DFT results

When BaCa3La6Sc4Mg6Ge10H6 (space group P4mm, no. 99) is calculated with r²SCAN, the bulk modulus B_0 is 58 GPa. When the H_i defect in AlN (aluminum nitride) (space group Fm-3m, no. 225) is calculated with r²SCAN, the binding energy for single-H insertion is -5.11 eV, the volume occupied by a single inserted H atom is 4.1 Å^3 and the M_tot(host cell + one H atom) − M_tot(host cell) is 1 Bohr magnetons. We ran the study of doping limits (r2SCAN, against HSE06's band edges) on RbTaO3 (rubidium tantalate) (space group R3m, no. 160) and found that its E_pin(p-type) − E_VBM is 1.00 eV and its n-type pinning energy below the CBM is -0.69 eV. We ran r2SCAN+rVV10 on Ba2LaAg5Se6 (space group C2/m, no. 12) and found that its density is 6.52 g/cm3, its energy relative to the most stable decomposition products is -9 meV atom⁻¹ and its atomization energy per atom is 4.12 eV atom⁻¹. We ran r2SCAN+D4 on LuScC (space group R3m, no. 160) and found that its mean atomic volume is 19.0 Å3/atom. When Pd3S8 (space group R-3, no. 148) is calculated with r²SCAN, the magnetization M is 0.00 μ_B/atom. We ran r2SCAN+rVV10 on the (110) surface of Na2LuBiTe4 (space group Imma) and found that its surface energy γ is 0.38 J m-2. When a (100) slab of AlSi2As (space group I-42d, no. 122) is calculated with r²SCAN, the surface energy γ is 0.74 J m-2. We ran r²SCAN on a (111) slab of Nb35ReN18 (space group Cm, no. 8) and found that its surface energy γ is 2.55 J m-2. When Sr3CaPt2 (space group C2/m, no. 12) is calculated with r²SCAN, the shear modulus is 14 GPa and the tensile modulus is 37 GPa. When Cs3Li2CuSeS2 (space group P21/m, no. 11) is calculated with HSE06, the theoretical band gap is 3.13 eV. We ran r²SCAN on Sr7H12F2 (space group P-6, no. 174) and found that its magnetization M is 0.00 μ_B/atom. We ran r²SCAN on Ta41Sb8Se8 (space group C2, no. 5) and found that its mean atomic volume is 20.4 Å3/atom. We ran r2SCAN+rVV10 on Pb15TiO17 (space group Pmm2, no. 25) and found that its mean atomic volume is 18.6 Å3/atom. We ran r²SCAN on TcGe2 (space group C2/m) and found that its formation energy is -0.13 eV atom⁻¹. When Cs5LaBi4Te10 (space group C2/m) is calculated with r2SCAN+rVV10, the mean atomic volume is 41.0 Å3/atom.